According to HSE06, ScAsS4 (I-4) (remark: doubtful: it relaxed to a cell whose proportions differ from the given one's by over 8%) has a calculated Eg of 2.33 eV.